alpha-B [R-3m], +3.6% shear deformation between [1-100] and [0001] by PBEsol => static relative permittivity 9.7 [measured: unstrained B (β-rhombohedral, R-3m): static permittivity 11.55 (DC)]
natisite-type Li2TiGeO5, pressure: 5 GPa by LDA => calculated smallest direct gap 3.905 eV
tetragonal Ni1 Zr2 [I4/mcm], pressure: 2 GPa by EAM (force field) => wavenumber of the lowest-lying optical phonon at the Brillouin zone centre (negative if imaginary) 97.47 1/cm
trigonal In6 N5 P1 [P3m1], +1.6% (0001) biaxial strain by LDA => calculated Eg 0.00 eV